Computed values

one V atom on free-standing monolayer 1H-TaS2 with two S vacancies, one in each face and as close as they can be / r2SCAN+rVV10 on rev-vdW-DF2 geometries (remark: not checked against measurements; assumes that the spin changes freely; noisy, as this method makes the sheet falsely magnetic) / through-sheet diffusion barrier from where the atom lands: 2.48 eV
B2 ruthenium monosilicide, structure optimized with r2SCAN / r2SCAN + Boltzmann transport with a constant mean free path (remark: this method missed its lab check; the mean Hall coefficient's sign depends on the scattering that is assumed) / low-field Hall coefficient R_0 at T = 295 K: -2.70 ×10⁻¹⁰ m³/C
amorphous 3:1:2 indium-gallium-zinc oxide, In atom (bonded to 5 O and 1 H; to 5 O without the defect; 1.92 Å from the defect) at interstitial H (charge -1; as H on metal; nearest metals Zn at 1.7 Å, In at 1.9 Å, Ga at 2.4 Å, Zn at 3.2 Å and In at 3.3 Å) / r2SCAN meta-GGA (remark: not checked against measurements; a learned potential made the glass; usually not the lowest form at this charge; without the cell's charged background, about 0.2 eV higher per unit of positive charge; with the core hole its sign may differ) / initial-state indium 1s core-electron binding energy minus its mean value in the film without defects: 0.12 eV / In 1s binding energy shift without final-state effects, relative to the same atom in the absence of the defect: -0.29 eV
stepped H-covered Si(001)-(2×1) with SB steps of the rebonded type, reaction GeH4(g) + H* → GeH3* + H2(g) (exchange with a surface group; the molecule's Ge atom gives one of its own H atoms to the leaving group, and takes the surface's) at a surface Si atom that is rebonded to a step, 4.73 nm² surface cell / r2SCAN+rVV10 / ZPE contribution to the surface reaction barrier E_a, referenced to the adsorbed reactant: -0.11 eV / zero-point energy correction to the transition-state energy relative to the separated reactants: -0.09 eV / ZPE contribution to the adsorption energy of the precursor state before reaction: 0.02 eV / ZPE(separated products) − ZPE(separated reactants): -0.11 eV
low-density amorphous structure of InGaZnO4 at 5.53 grams per cubic centimetre, In atom (bonded to 5 O at 2.01 to 2.35 Å), defect-free quenched configuration #2 / r2SCAN with semicore states (remark: such values missed their lab check, which had only other elements; a learned potential made the glass) / ¹¹⁵In quadrupolar coupling constant C_Q: -393 MHz
reaction TiCl(OH)2(g) + e⁻ → TiCl(OH)⁻(g) + OH(g) / CCSD(T)//ωB97X-D3(BJ) (remark: not checked against measurements) / thermochemical threshold E_th(0 K): 4.29 eV
S-site Cl in free-standing GaS single layer / HSE06 hybrid DFT (remark: a lower bound, as the guest's own compounds aren't counted; not checked against measurements) / neutral defect formation energy (Ga-rich, Cl from Cl2 gas): -0.15 eV / neutral defect formation energy (S-rich, Cl from Cl2 gas): 1.40 eV
the aqueous cleavage of the Ge-H bond of GeH(GeH3)2-H (a cluster model of germanium) by water, 1 further explicit water, in pure water, direct path with no adduct / B3LYP-D4/C-PCM (remark: this method missed its lab check; ωB97M-V's barriers for Ge and SiGe are far above those from measured etch rates) / Gibbs free energy increase at 25 °C between the two points that define the ωB97M-V barrier: 220.4 kJ/mol
the reaction MoH2Cp2* → MoH2(Cp)* + (Cp)* on Mo(110) precovered with 1.1 (Cp) per nm², 1.75 nm² cell / harmonic transition-state theory on RPBE//rev-vdW-DF2 (remark: the barrier may be far too high, as the path may not begin at the reactant's lowest pose; may be too fast, as any rise to the separated fragments isn't counted) / log10 γ (reaction probability per gas-phase collision with the surface, no blocking by the layer, 300 °C): 0.0
metathesis reaction WCl6 + AlI3 → WCl5I + AlClI2 in the gas phase / r2SCAN-D4//ωB97X-D3(BJ) (remark: not checked against measurements) / ΔH of reaction at 298 K: 0.6 kJ/mol
ABC-type thermal ALD of TiSi2 (A = Ti(C6H6)2, B = SiCl4, C = H2) on the Si-terminated C54-TiSi2(111) surface, doses: 10 Pa for 2 s then 100 Pa for 10 s then 100 Pa for 10 s, with 5 s purges / a mean-field microkinetic model on rev-vdW-DF2 (worse than guessing on published processes) (remark: this model missed its lab check; the model has no sink for the precursor's carbon, so any that stays limits growth; saturation is unsure, as dense layers rebuild the surface; no growth of TiSi2, with solid TiC favoured; that may be false, as this functional puts deposition too far uphill; the lack of growth may be false, as a ligand can't leave in the model) / net Si GPC at 100 °C: 0.00 atoms/nm² / net Ti GPC at 100 °C: 0.00 atoms/nm²
Cu2O(100) with a bridging OH density of 5.6 nm⁻², as a model of the native oxide on Cu, reaction Mo(C6H6)2 → C12H11Mo* + H* (by C-H scission), surface cell area 1.43 nm², p = 10 Pa / transition-state theory on HSE06-D3(BJ)//r2SCAN+rVV10 (remark: r2SCAN+rVV10 missed its lab check on sticking probabilities; a lower path may exist) / Arrhenius E_a of the reaction from the adsorbed state at 250 °C: 1.89 eV / log k (base 10, k in s⁻¹) for the surface reaction from the adsorbed state at 250 °C: -5.1 / log10(k_rev/s⁻¹) at 250 °C: -5.7